Computed values

According to HSE, H_i defect in amorphous In-Zn oxide, cation ratio In:Zn = 1:5 (150-atom sample no. 2, Fermi level at the conduction band minimum, against ½H2) (remark: a learned potential made the glass; the activation energy is too high, to judge by measurements) has a formation plus migration energy for long-range diffusion, from the lowest-energy site, charge state +1 of 0.01 eV.

According to DD-RSH-CAM, the point defect P$_{\mathrm{i}}$ in rhombohedral PZT 50/50 (Pb$_{2}$ZrTiO$_{6}$) (space group R3m) (remark: the guest may have taken a host atom's site) has a nearest-neighbour distance d$_{NN}$ of P (neighbour: Ti), charge -3 of 2.39 Å.

At the r²SCAN+rVV10 level, anatase TiO$_{2}$(101) following replacement of oxygen by chlorine on the bare surface, 5.2 O/nm² removed and 2 Cl added per O (1.16 nm² cell) shows a mean net atomic charge (Bader) of added Cl with 1 Ti neighbors of -0.48 e and a mean length of the Cl-Ti bonds formed by added Cl with Ti coordination number 1 of 2.227 Å.

According to r²SCAN, an In atom (neighbours O at 2.12, 2.16, 2.17, 2.20, 2.21 and 2.23 Å; nearest metal Ga at 2.91 Å; 4.23 Å from the defect) at an O vacancy (charge +1; the missing O was bonded to 1 In and 2 Ga; nearest metals Ga at 1.8 Å, Ga at 2.0 Å, In at 2.3 Å, In at 3.3 Å and Ga at 3.5 Å) in amorphous In-Ga-O with In:Ga = 1:2 (remark: a learned potential made the glass; it may ionize in a larger cell; this form is never the stable one in HSE06) has a s contribution to the local spin moment in the PAW sphere of 0.005 electrons, a spin-up minus spin-down p occupancy of the atom's PAW sphere of 0.001 electrons and a local d spin magnetization in the PAW sphere of 0.001 electrons.

At the HSE level, an As dangling bond (backed by one Al, one Ga and one In) with added Cl near the interface of Al2O3 on As-terminated In0.5Ga0.5As(001) (0.8 Å into the In0.5Ga0.5As from interface 2, the lower As-terminated (001) face of In0.5Ga0.5As against Al2O3) (remark: one site in one model; the defect moves or rebonds away from this site; the site was built around H, so may be tight; a lower structure may be missing; the passivant doesn't stay bonded at the defect; includes a wider rearrangement of the stack; not checked against measurements) shows an energy cost of removing the bound Cl as a free atom with E$_{F}$ at mid-gap of In$_{0.5}$Ga$_{0.5}$As of 2.45 eV.

At the r²SCAN level, an In atom (bonded to 5 O; to 6 O without the defect; 2.39 Å from the defect) at an O vacancy (charge +2; the missing O was bonded to 4 In; nearest metals In at 2.1 Å, In at 2.2 Å, In at 2.4 Å, In at 2.8 Å and Zn at 3.0 Å) in amorphous In-Zn-O with In:Zn = 1:2 (remark: not checked against measurements; a learned potential made the glass; includes a lasting rearrangement of the glass; without the cell's charged background, about 0.2 eV higher per unit of positive charge; with the core hole its sign may differ) shows an In 1s BE shift (initial state only) vs. mean In BE of the defect-free film of 0.44 eV and a defect-induced initial-state shift in the In 1s binding energy of the same atom of 0.40 eV.

At the CCSD(T)//ωB97X-D3(BJ) level, electron-impact ion-pair formation from gas-phase GeH(OH)$_{3}$ yielding GeH(OH)$_{2}$⁺ and OH⁻ (remark: not checked against measurements) shows a 0 K thermochemical threshold energy of 10.25 eV.

According to HSE06 ΔSCF on r²SCAN geometries, a Zn atom (with a share of the trapped electrons; neighbours O at 1.91, 1.94 and 2.07 Å; nearest metal In at 2.66 Å; 1.99 Å from the defect) at an O vacancy holding one H (charge -1; as H on metal; the missing O was bonded to 1 In and 3 Zn; nearest metals In at 1.6 Å, In at 1.8 Å, Zn at 2.0 Å, Zn at 3.6 Å and In at 3.9 Å) in amorphous InGaZnO$_{4}$ cooled from the melt at 270 K/ps (remark: not checked against measurements; a learned potential made the glass; metals trap two of the electrons, and in HSE06 such forms are almost never as stable as charge +1; includes a lasting rearrangement of the glass; without the cell's charged background, about 0.2 eV higher per unit of positive charge) has an E$_{B}$(Zn 2p) − ⟨E$_{B}$(Zn 2p, defect-free film)⟩ of 0.56 eV.

According to r²SCAN + Boltzmann transport, CsCl-type RhAl(110) with an ordered adlayer of one O atom per primitive surface cell (primitive surface cell) (remark: this method missed its lab check on pure metals; the layer's order was imposed; the layer has no moiré or disorder to scatter from) has a diffusivity of surface scattering, 1 - p (0 if perfectly specular) of 0.125, an excess resistivity × film thickness per surface, thick-film limit, mean over current directions of 3.53 μΩ cm nm, a thickness-normalized surface resistivity contribution, Δρ·t per surface, thick film, [001] current direction of 1.73 μΩ cm nm and a thickness-normalized surface resistivity contribution, Δρ·t per surface, thick film, [1$\bar{1}$0] current direction of 5.39 μΩ cm nm.

At the RPBE//rev-vdW-DF2 level, the reaction 2 NiSi(s) + Si2H6(g) → 2 NiSi2(s) + 3 H2(g) (remark: not checked against measurements) shows a ΔE$_{elec}$ of reaction of -0.16 eV, a reaction free energy at 200 °C with each gas at 1 bar of -1.17 eV, a reaction free energy at 300 °C with each gas at 1 bar of -1.35 eV and a reaction free energy at 400 °C with each gas at 1 bar of -1.54 eV.

At the r²SCAN level, the In$_{\mathrm{Hf}}$–C$_{\mathrm{O}}$ center in monoclinic hafnia (space group P2$_{1}$/c) (charge 0, at a 3-fold site of O, C1 symmetry, local vibrational mode: the only one, mainly a stretch of O-C) shows a mode kinetic energy fraction on the defect C of 0.59 and a fractional contribution to the kinetic energy of the mode from one oxygen atom located 1.46 Å from the defect carbon of 0.38.

According to DD-PBE0, V_O defect in amorphous In-Ga-Zn oxide, In/Ga/Zn = 2/1/2 (161-atom sample no. 1) (remark: a learned potential made the glass; not checked against measurements) has an E$_{C}$ − ε(+2/0) with each charge state at its lowest-energy site of -0.13 eV.